Computed values

crystal; symmetry; theory; result
Pt12Si5; No. 87; DFT (r2SCAN); "yellowness (b*) 6; chroma in the CIE L*a*b* colour space 6"
CuBaSe2; No. 129; r²SCAN+rVV10; yellowness (b*) -7
Pd2GdSi2; No. 139; DFT (r2SCAN); CIELAB a* 1
Mn2USi2; No. 139; DFT (r2SCAN); "CIELAB lightness L* 76; CIELAB a* 1; yellowness (b*) 5; chroma in the CIE L*a*b* colour space 5"
Ru3Si; No. 123; DFT (r2SCAN); chroma in the CIE L*a*b* colour space 8
Al5Cu2Ce; No. 71; DFT (r2SCAN); "CIELAB lightness L* 83; CIELAB a* -1; yellowness (b*) 0.00; chroma in the CIE L*a*b* colour space 1"
GaIrCoFe; No. 216; DFT (r2SCAN); "CIELAB a* -5; yellowness (b*) 5; chroma in the CIE L*a*b* colour space 8"
CeSnOS2; P4/nmm; DFT (r2SCAN); "CIELAB lightness L* 61; CIELAB a* -7; yellowness (b*) -4; chroma in the CIE L*a*b* colour space 8"